Calculated properties

plasma-free ALD of Ru metal on Ru(0001) by successive pulses of RuF5, CH3CH2I and H2, doses: 10 Pa for 2 s then 100 Pa for 10 s then 100 Pa for 10 s, with 5 s purges; a mean-field microkinetic model on rev-vdW-DF2 (worse than guessing on published processes) (remark: this model missed its lab check; by-products leave only because the model's crowding weakens their binding; self-limited growth); net Ru growth per cycle (400 °C): 0.53 atoms/nm²
N_S in free-standing monolayer GaS; rev-vdW-DF2 (remark: a lower bound, as the guest's own compounds aren't counted; not checked against measurements); formation energy when neutral (Ga-rich, with N from N2 gas): 0.93 eV; formation energy when neutral (S-rich, with N from N2 gas): 2.21 eV
the aqueous conversion of [Ti(C6H4O2)(OH)3(H2O)]⁻ (distorted octahedral, singlet, ligand bound by 2 phenolic O) to [Ti(C6H4O2)(OH)3]⁻ (trigonal bipyramidal, singlet, ligand bound by 2 phenolic O), balanced by liquid water; ligand, in any protonation state: catecholate; LC-ωPBE-D3(BJ)/SMD//B3LYP-D4 with no outer waters (remark: not checked against measurements); standard Gibbs energy change at 25 °C: -9.8 kJ/mol
α-cristobalite SiO$_{2}$(101) with 4.9 Q3 silanols (single Si-OH) per nm², reaction O-SiMe2(NMe2)* + H → O-SiMe(NMe2)(CH2)* + H2 (hydrogen abstraction by a radical; following O-H* + SiMe2(NMe2)2 → O-SiMe2(NMe2)* + HNMe2; the grafted Si is bonded to one O of the surface), 1.63 nm² cell; rev-vdW-DF2//r2SCAN+rVV10 (remark: not checked against measurements); activation barrier (from the adsorbed state): 0.22 eV; transition-state energy (relative to the separated reactants): 0.13 eV; reverse barrier (from the adsorbed products): 0.37 eV; overall barrier (largest rise from any state to a later one, desorption included): 0.22 eV
free pair of neutral niobium and indium atoms, lowest electronic state found, relative to the separate atoms; scalar-relativistic r2SCAN (remark: not checked against measurements); interaction energy (2.4 Å apart): -1.295 eV
gas-phase reaction IrCp(CO)(NH3) → IrCp(NH3) + CO; ωB97M(2)//PBE0-D3(BJ) (remark: not checked against measurements); bond dissociation enthalpy at 298 K: 286.0 kJ/mol
gas-phase reaction Zr(OiPr)4 + H2O → Zr(OH)(OiPr)3 + iPrOH; r2SCAN-D4//PBE0-D3(BJ) (remark: not checked against measurements; a structure keeps a stray imaginary mode); reaction enthalpy at 298 K: 12.3 kJ/mol
a-InGaO (In:Ga = 1:2), Ga atom (neighbours O at 1.86, 1.90, 1.92, 1.98 and 2.07 Å; nearest metal Ga at 2.87 Å; 4.14 Å from the defect) at an O vacancy (charge +1; the missing O was bonded to 1 In and 2 Ga; nearest metals Ga at 1.5 Å, Ga at 2.1 Å, In at 2.2 Å, Ga at 3.4 Å and Ga at 3.4 Å); LAK on r2SCAN geometries (remark: a learned potential made the glass; this form is never the stable one in HSE06); net s spin on the atom (in its PAW sphere): 0.001 electrons; net p spin on the atom (in its PAW sphere): 0.002 electrons; net d spin on the atom (in its PAW sphere): 0.001 electrons
IrSi (110) [No. 62], outer planes as cut: Ir2/Si/Si/Ir2 at depths of 0.0/0.5/0.9/1.4 Å, axes: 5.6 × 3.3 × 6.3 Å; RPBE//rev-vdW-DF2 (remark: not checked against measurements); surface energy (at mid-range chemical potentials): 2.07 J/m2
an isolated pair of neutral B and O atoms, lowest electronic state found, spin-unrestricted; scalar-relativistic r2SCAN; net number of unpaired spins (0.25 Å apart): 1; net number of unpaired spins (0.3 Å apart): 1; net number of unpaired spins (0.35 Å apart): 1; net number of unpaired spins (0.4 Å apart): 1; net number of unpaired spins (0.45 Å apart): 1; net number of unpaired spins (0.5 Å apart): 1
sapphire (Al$_{2}$O$_{3}$), point defect Mo$_{i}$, in its lowest form at each charge; HSE06 hybrid DFT (remark: the supercell may bias an open shell's anisotropy; not checked against measurements); lowest principal value of the elastic dipole (positive if it expands the crystal) (charge +1, Fermi level at the valence band top): 23.9 eV; middle principal value of the elastic dipole (positive if it expands the crystal) (charge +1, Fermi level at the valence band top): 26.2 eV; highest principal value of the elastic dipole (positive if it expands the crystal) (charge +1, Fermi level at the valence band top): 36.1 eV
electron-impact fragmentation of AuBr$_{2}$ gas into the cation AuBr⁺ and the atomic anion Br⁻; r2SCAN-D4//ωB97X-D3(BJ) (remark: not checked against measurements); thermochemical threshold energy at 0 K: 9.13 eV
cubic diamond (C), point defect Mg$_{i}$, neutral; r2SCAN + T-matrix and Boltzmann transport (remark: this method missed its lab check); threshold defect concentration (lowering the lattice thermal conductivity at 300 K by 10%): 1e+18 cm⁻³; threshold defect concentration (lowering the lattice thermal conductivity at 300 K by 50%): 1.3e+19 cm⁻³
CH$_{3}$CH$_{2}$C(O)CHCHCCH* on Mo(110); r2SCAN+rVV10//rev-vdW-DF2 (remark: the same calculation in rev-vdW-DF2 missed its lab check); adsorption energy (negative if bound): -6.78 eV; formation energy (against CH4(g), H2O(g) and H2(g)): 4.47 eV
ScAl$_{3}$ [No. 221], unsupported (111) film with a thickness of 0.94 nm, made, 4 atomic layers; PBEsol on rescaled r2SCAN geometries (remark: this method missed its lab check on elements' work functions); work function: 4.34 eV
t-Hf$_{0.5}$Zr$_{0.5}$O$_{2}$:Sc (P42/nmc) with 6.25% Sc on the cation sublattice and 1.56% charge-compensating V_O on the O sublattice, clamped to the polar phase's (111) plane at +1% biaxial strain, in its own lowest orientation, one quasi-random Hf15Zr15Sc2O63 cell; HSE06 on r2SCAN+rVV10 geometries (remark: not checked against measurements); computed band gap (counting any defect levels): 5.57 eV
amorphous Ga-Zn oxide (Ga:Zn = 1:2), O atom (neighbours Ga at 1.86 Å (which has 3 O), Zn at 1.98 Å (4 O), Zn at 2.08 Å (4 O), Zn at 2.17 Å (4 O); 3.55 Å from the defect) at an O vacancy holding one H (charge 0; as H on metal; the missing O was bonded to 4 Zn; nearest metals Zn at 1.7 Å, Zn at 2.0 Å, Zn at 2.3 Å, Zn at 2.7 Å and Zn at 3.2 Å); HSE06 on r2SCAN geometries (remark: a learned potential made the glass; it may ionize in a larger cell; this form is never the stable one in HSE06); net s spin on the atom (in its PAW sphere): 0.006 electrons; net p spin on the atom (in its PAW sphere): 0.058 electrons
wurtzite AlN co-doped with Zn (8.33% of cation sites) and Zr (8.33% of cation sites), stress-free, one quasi-random Al40Zn4Zr4N48 cell, single domain; DFT (PBEsol) (remark: not checked against measurements); elastic constant C11: 335 GPa; elastic constant C12: 140 GPa; elastic constant C13: 115 GPa; elastic constant C33: 296 GPa; elastic constant C44: 96 GPa
gas-phase ion-pair formation e⁻ + SnMe3(dmp) → SnMe3⁻ + dmp⁺ (rearranged) + e⁻, dmp: 3-dimethylaminopropyl; r2SCAN-D4//ωB97X-D3(BJ) (remark: not checked against measurements); thermochemical threshold energy at 0 K: 6.22 eV
amorphous phase of HfAl$_{2}$O$_{5}$, one He atom; rev-vdW-DF2 on r2SCAN+rVV10 geometries (remark: not checked against measurements; a learned potential made the glass); solution energy at the lowest site (from the free gas, negative if bound, median over 5 cells): 0.34 eV
dissociation of adsorbed CH$_{3}$C(C)OH into adsorbed CH$_{3}$C(C)O and H on Ir(111); harmonic transition-state theory on rev-vdW-DF2 (remark: this method missed its lab check on barriers); log10 of the forward rate constant in s⁻¹ (200 °C): 10.3; log10 of the forward rate constant in s⁻¹ (300 °C): 10.9; log10 of the forward rate constant in s⁻¹ (400 °C): 11.3; log10 of the backward rate constant in s⁻¹ (300 °C, per site at unit coverages): 10.7
decomposition of chemisorbed or physisorbed Ir(C$_{2}$H$_{5}$)(CO)$_{3}$ to surface-bound Ir(C$_{2}$H$_{4}$)(CO)$_{3}$ and H on Al/Ir-terminated IrAl(110); harmonic transition-state theory on optB88-vdW//rev-vdW-DF2 (remark: the same calculation in rev-vdW-DF2 missed its lab check on barriers); log10 of the forward rate constant in s⁻¹ (200 °C): 3.3; log10 of the forward rate constant in s⁻¹ (300 °C): 4.9; log10 of the forward rate constant in s⁻¹ (400 °C): 6.0; log10 of the backward rate constant in s⁻¹ (300 °C, per site at unit coverages): 1.9
the gas-phase dissociation IrI(CO)⁻ → Ir(CO)⁻ + I; ωB97M-V//ωB97X-D3(BJ) (remark: not checked against measurements; unsure, as CCSD(T) disagrees); dissociation energy at 0 K: 4.66 eV
a-HfO$_{2}$ (6.7 OH/nm²), bis(cyclopentadienyl)dimethylhafnium adsorbed on a full inhibitor layer of butanethiol (bound by BuSH + OH* → C4H9S* + H2O; 3.3 per nm²), less one molecule per cell,, 1.19 nm² cell; r2SCAN+rVV10 (remark: not checked against measurements; one patch of a glass that a learned potential made); molecular adsorption energy (negative if bound): -0.81 eV
stepped H-covered Si(001)-(2×1) with SB steps of the rebonded type, reaction PH3(g) + H* → PH2* + H2(g) (exchange with a surface group; the two bonds swap partners) at a surface Si atom that is rebonded to a step, 4.73 nm² cell; RPBE//r2SCAN+rVV10 (remark: not checked against measurements); adsorption energy before reaction (negative if bound): 0.19 eV; reaction energy (from the separated reactants to the separated products): -0.07 eV; reaction energy (from the separated reactants to the adsorbed products, before desorption): -0.03 eV; desorption energy of the gaseous product: -0.04 eV
amorphous MoO$_{3}$ with an OH density of 4.1 nm⁻², as a model of native Mo oxide, reaction O-H* + Hf(NMe2)4 → O-Hf(NMe2)3* + HNMe2 (Hf(NMe2)4 = tetrakis(dimethylamido)hafnium) at a full inhibitor layer of ethanol (bound by EtOH + OH* → C2H5O* + H2O; 3.4 per nm²), 1.46 nm² cell, gas at 10 Pa; transition-state theory on rev-vdW-DF2//r2SCAN+rVV10 (remark: not checked against measurements; from a constrained structure, not a true saddle; may be too low, as electrons probably enter the slab's coarsely sampled conduction band; one patch of a glass that a learned potential made; with estimated vibrations); log10 of the rate constant of the reaction from the adsorbed state in s⁻¹ (250 °C): 7.7
wurtzite GaN with In on 8.33% of the cation sites, (0001) film at +3% biaxial strain, one quasi-random Ga44In4N48 cell, single domain; r2SCAN meta-GGA (remark: not checked against measurements); elastic constant C11: 293 GPa; elastic constant C12: 86 GPa; elastic constant C13: 84 GPa; elastic constant C33: 319 GPa; elastic constant C44: 96 GPa
wurtzite GaN co-doped with Ca (16.7% of cation sites) and Si (16.7% of cation sites), (0001) film at +2% biaxial strain, one quasi-random Ga32Ca8Si8N48 cell; r2SCAN meta-GGA (remark: the same calculation in HSE06 missed its lab check); computed band gap (counting any defect levels): 1.65 eV
HfN [No. 225], vacancy-mediated Ni diffusion, on N's site, paired with a vacancy of N; optB86b-vdW on r2SCAN geometries (remark: not checked against measurements); solute-vacancy binding energy (positive if they attract): 0.12 eV
AlOs [No. 221], point defect F$_{i}$, most stable site, F next to 2 Al and 2 Os, F taken from HF with release of H2; PBEsol on rescaled r2SCAN geometries (remark: not checked against measurements); solution energy (without zero-point energy): 4.22 eV; solution energy (with zero-point energy from r2SCAN): 4.17 eV
amorphous Si3N4 with 4.3 NH2 and 4.3 NH per nm², reaction N-H* + MoO2Cl2 → N-MoO2Cl* + HCl at a full inhibitor layer of benzenethiol (bound by PhSH + NH2* → C6H5S* + NH3; 3.4 per nm²), 1.16 nm² cell, gas at 10 Pa; transition-state theory on r2SCAN+rVV10 (remark: not checked against measurements; its edge-sharing tetrahedra may be unusually reactive; one patch of a glass that a learned potential made; the slab has a lower form; with estimated vibrations); Arrhenius activation energy of the reaction from the adsorbed state (400 °C): 1.41 eV; log10 of the prefactor of the reaction from the adsorbed state in s⁻¹ (400 °C): 13.2; log10 of the rate constant of the reaction from the adsorbed state in s⁻¹ (400 °C): 2.6; log10 of the reverse rate constant in s⁻¹ (400 °C): 9.6; Arrhenius activation energy of desorption of the gaseous product (400 °C): 0.33 eV; log10 of the prefactor of desorption of the gaseous product in s⁻¹ (400 °C): 15.4
wurtzite AlN with Zr on 12.5% of the cation sites and compensating vacancies on 4.17% of the cation sites, stress-free, one quasi-random Al40Zr6N48 cell; r2SCAN+rVV10; effective coordination number of Al: 4.0; mean bond length of Al: 1.896 Å; effective coordination number of Zr: 4.1; mean bond length of Zr: 2.071 Å; effective coordination number of N: 3.7; mean bond length of N: 1.909 Å